Simulation summary

Task: estimate the r2SCAN (VASP) result for O substituting for N at an intrinsic stacking fault (ISF) on (111) in AlN (aluminum nitride) (F-43m) (charge state +1) (remark: not checked against measurements; uncertain by about 0.02 eV from the potential step across the fault).
Answer: dopant segregation energy at the site closest to the fault plane, taken from the side of the polar fault with the lower dopant energy, negative values meaning segregation is favored 0.318 eV and minimum segregation energy over sites near the planar fault, for the side of the polar fault on which the defect has the lower energy, negative if bound to the fault -0.003 eV

Task: estimate the PBEsol on r2SCAN geometries result for Co solute atom at an Pt lattice site, coherent TB on (111), in Pt (platinum) (Fm-3m) (remark: not checked against measurements).
Answer: E<sub>seg</sub> at the site nearest the fault plane, negative for binding 0.027 eV and E<sub>seg</sub> at the most stable site near the fault, negative for binding -0.020 eV

Task: estimate the PBEsol on r2SCAN geometries result for Ti on Ru's site at the antiphase boundary on (110) in RuAl (Pm-3m) (with a shift of 1/2[1-11], after sliding sideways from the ideal structure) (remark: not checked against measurements).
Answer: ΔE<sub>seg</sub> at the r2SCAN-preferred site near the fault (not the lowest-energy site in the present method), negative if bound -0.050 eV

Q: What does PBEsol on r2SCAN geometries give for Fe solute atom at an B lattice site, coherent TB on (111), in BAs (boron arsenide) (F-43m) (rotation-type twin, total supercell charge 0) (remark: not checked against measurements)?
A: The E<sub>seg</sub> at the site nearest the fault plane, negative for binding is 0.082 eV and the E<sub>seg</sub> at the most stable site near the fault, negative for binding is 0.004 eV.

Q: What does PBEsol on rescaled r2SCAN geometries (VASP) give for Cu solute atom at an Au lattice site, coherent TB on (111), in Au (gold) (Fm-3m) (remark: not checked against measurements)?
A: The E<sub>seg</sub> at the site nearest the fault plane, negative for binding is 0.017 eV and the E<sub>seg</sub> at the most stable site near the fault, negative for binding is 0.011 eV.

Task: estimate the HSE06 on r2SCAN geometries result for As substituting for S at an intrinsic stacking fault (ISF) on (111) in ZnS (zinc sulfide) (F-43m) (charge state -1) (remark: not checked against measurements).
Answer: dopant segregation energy at the site closest to the fault plane, taken from the side of the polar fault with the lower dopant energy, negative values meaning segregation is favored 0.021 eV and minimum segregation energy over sites near the planar fault, for the side of the polar fault on which the defect has the lower energy, negative if bound to the fault 0.000 eV

Q: What does HSE06 on r2SCAN geometries (VASP) give for substitutional O on the As sublattice at an anti-phase boundary on (110) in GaAs (gallium arsenide) (F-43m) (translated along the interface relative to the ideal geometry, total charge +1) (remark: not checked against measurements; the reference site may not be converged; the charge may not stay on the guest)?
A: The E<sub>seg</sub> at the site nearest the fault plane, negative for binding is 0.371 eV and the E<sub>seg</sub> at the most stable site near the fault, negative for binding is -0.233 eV.

Q: What does PBEsol on r2SCAN geometries give for copper on an osmium site at an I2-type (0001) stacking fault in Os (osmium) (P6<sub>3</sub>/mmc) (remark: not checked against measurements; the reference site may not be converged)?
A: The E<sub>seg</sub> at the site nearest the fault plane, negative for binding is -0.418 eV.

Q: What does rev-vdW-DF2 give for a single H_Ti substitution 0.2 Å below the (100) surface of TiN (H against the vacancy wall, formation of the vacancy counted) (remark: this method missed its lab check on pure metals; reference state: run without spin, though it may be magnetic)?
A: The segregation energy E<sub>seg</sub> with respect to the same type of site at a depth of 4.2 Å (negative if this site is favoured) is -0.40 eV.

Task: estimate the rev-vdW-DF2 result for Ga_Sc in ScSi(010) (Sc termination, depth 2.6 Å) (unit-cell axes c < a < b) (remark: this method missed its lab check on pure metals; run without spin, though it may be magnetic; reference state: run without spin, though it may be magnetic).
Answer: segregation energy E<sub>seg</sub> with respect to the same type of site at a depth of 4.8 Å (negative if this site is favoured) -0.06 eV

Task: estimate the r2SCAN (VASP) result for Se substituting for C at an intrinsic stacking fault (ISF) on (111) in C (carbon) (Fd-3m) (charge state 0) (remark: not checked against measurements; a lower structure may be missing).
Answer: E<sub>seg</sub> at the site nearest the fault plane, negative for binding -0.717 eV and Δγ per 1% of sites (dilute random solution estimate) -34.1 mJ/m²